{"formula": "L12 TaCo3", "sg": "Pm-3m", "xc": "rVV10", "density of states N(E) averaged over approximately E_F ± 0.4 eV [states/eV per atom]": 1.103}